Pt 3-atom cluster supported on TiN(111) with a complete F layer occupying the next layer of N sites, best structure found, including reacted configurations
functional: DFT (PBEsol)
remark: the same calculation in r2SCAN+rVV10 missed its lab check; may include a change of the surface itself; it reacts with the surface, and a lower structure may well be missing; the program warned about an electronic state; an idealized termination
Eb/n relative to isolated gas-phase atoms (positive = bound): 4.47 eV

Ti_2 on H-terminated Si(100)-(2×1), one H per dimer atom, best structure found, including reacted configurations
functional: HSE06+D3(BJ)//r2SCAN+rVV10
remark: the same calculation in r2SCAN+rVV10 missed its lab check; it reacts with the surface, and a lower structure may well be missing
Eb/n relative to isolated gas-phase atoms (positive = bound): 3.59 eV

2-atom Mo nanocluster on β-Si₃N₄(101̄0) whose surface holds 4.5 NH₂ and 4.5 NH per nm², most stable cluster geometry obtained, surface reaction not included
functional: HSE06+D3(BJ)//r2SCAN+rVV10
remark: the same calculation in r2SCAN+rVV10 missed its lab check; may include a change of the surface itself
Eb/n relative to isolated gas-phase atoms (positive = bound): 2.27 eV

2-atom iron nucleus on the clean monoclinic HfO₂(1̄11) surface, most stable cluster geometry obtained, surface reaction not included
functional: HSE06+D3(BJ)//r2SCAN+rVV10
remark: the same calculation in r2SCAN+rVV10 missed its lab check; the program warned about an electronic state
Eb/n relative to isolated gas-phase atoms (positive = bound): 1.88 eV

Pt2 cluster on defective freestanding 1L-MoS₂, with 1 of every 16 top-face S atoms missing, most stable cluster geometry obtained, surface reaction not included
functional: rev-vdW-DF2
remark: the same calculation in r2SCAN+rVV10 missed its lab check; a much lower form may have been missed; the program warned about an electronic state; the flat form isn't level
Eb/n relative to isolated gas-phase atoms (positive = bound): 4.56 eV

adsorbed ruthenium cluster of 2 atoms on clean InP(110), best structure found, including reacted configurations
functional: HSE06+D3(BJ)//r2SCAN+rVV10
remark: the same calculation in r2SCAN+rVV10 missed its lab check; may include a change of the surface itself; an atom lies within the surface; it reacts with the surface, and a lower structure may well be missing
Eb/n relative to isolated gas-phase atoms (positive = bound): 4.56 eV

Nb3/Cu(111), most stable cluster geometry obtained, surface reaction not included
functional: DFT (PBEsol)
remark: the same calculation in r2SCAN+rVV10 missed its lab check; the program warned about an electronic state
Eb/n relative to isolated gas-phase atoms (positive = bound): 5.84 eV

a 2-atom In cluster on bare GaN(10-10), lowest form found, unreacted with the surface
functional: HSE06+D3(BJ)//r2SCAN+rVV10
remark: the same calculation in r2SCAN+rVV10 missed its lab check
Eb/n relative to isolated gas-phase atoms (positive = bound): 2.37 eV

a 2-atom Co cluster on Si0.5Ge0.5(100)-(2×1), with one H on each dimer atom, lowest form found, including any reaction with the surface
functional: r2SCAN+rVV10
remark: this method missed its lab check; it reacts with the surface, and a lower structure may well be missing
Eb/n relative to isolated gas-phase atoms (positive = bound): 3.35 eV